Compound; Symmetry; Functional; ΔHf [eV atom⁻¹]
ScCu2Ga; P4/mmm; r²SCAN; -0.20